DFT results

α-cristobalite SiO2(101) surface with 4.9 single silanol groups per nm², C atom (in C9H17HfN2O3; bonded to 3 H and N; one of 3 alike) of the adsorbed product of the step O-Hf(C5H5)(NMe2)2* + O3 → O-Hf(C5H5)(NMe2)(NMeCH2-OOOH)* (earlier: HfCp(NMe2)3 binds at O-H and loses NMe2 as HNMe2), coverage 0.61 per nm² by r2SCAN ΔSCF on r2SCAN+rVV10 geometries (remark: not checked against measurements; the product may have lower forms) -> core-level C 1s binding-energy shift (relative to C bonded to 3 H and N in gaseous HfCp(NMe2)3) 0.51 eV, initial-state part of the C 1s shift (relative to C bonded to 3 H and N in gaseous HfCp(NMe2)3) 0.97 eV, final-state (screening) part of the C 1s shift (relative to C bonded to 3 H and N in gaseous HfCp(NMe2)3) -0.46 eV